## PdTe2 (P-3m1), +2% uniaxial strain along [1-100], other dimensions held
MACE-MPA-0 (machine-learned potential) results
E(ε) − E(0): 2.710 meV per atom
uniaxial normal stress (compression negative): 1.688 GPa

## AlPN2, sheet, +0.8% biaxial strain in its plane
PET-OMat-S+D3(BJ) (machine-learned potential) results
E(ε) − E(0): 2.284 meV per atom
average in-plane stress (tensile positive): 2.417 N/m

## β-antimony dioxide, -1.5% [100] uniaxial strain
GGA-PBEsol results
E(ε) − E(0): 2.076 meV per atom
uniaxial normal stress (compression negative): -3.512 GPa

## ordered Mo0.5W0.5S2 (#187), -1% (0001) biaxial strain
DFT-LDA results
E(ε) − E(0): 3.585 meV per atom
average of the two in-plane principal stresses (tension taken as positive): -3.179 GPa

## cubic perovskite barium zirconium oxide, -0.5% [111] uniaxial strain
rigid-ion Morse (force field) results
E(ε) − E(0): 0.249 meV per atom
uniaxial normal stress (compression negative): -1.080 GPa

## A15 vanadium-gallium, (001) in-plane biaxial strain of +2%, no out-of-plane cell relaxation
GGA-PBE results
remark: doubtful
E(ε) − E(0): 11.61 meV per atom

## InGa6AlN8 (P-42m), +2.4% biaxial strain in the (001) plane, other dimensions held
GGA-PBE results
E(ε) − E(0): 13.99 meV per atom
average of the two in-plane principal stresses (tension taken as positive): 8.026 GPa

## InGaAlP3 (#44), -2% (001) biaxial strain
PBE+D3(BJ) results
E(ε) − E(0): 6.581 meV per atom
average of the two in-plane principal stresses (tension taken as positive): -2.467 GPa

## ordered Si0.5Ge0.5O2 (#65), -1.5% [001] uniaxial strain
rigid-ion Morse (force field) results
E(ε) − E(0): 2.795 meV per atom
uniaxial normal stress (compression negative): -6.751 GPa

## ordered Mo0.5W0.5O3 (#123), +1% (001) biaxial strain
r²SCAN results
E(ε) − E(0): 5.574 meV per atom
average of the two in-plane principal stresses (tension taken as positive): 6.344 GPa

## alpha-sodium aluminum dioxide (#166), -0.5% [1-100] uniaxial strain
GGA-PBE results
E(ε) − E(0): 0.251 meV per atom
uniaxial normal stress (compression negative): -1.428 GPa

## delafossite CuYO2 (#166), shear strain of +6.75% between the [0001] and [1-100] directions
PET-OMAD-S+D3(BJ) (machine-learned potential) results
E(ε) − E(0): 2.694 meV per atom
τ_shear: 0.718 GPa